Simulation summary

## InMn2C2 in Cmmm, No. 65
DFT-PBEsol results
remark: not the ground state
theoretical band gap: 0.0 eV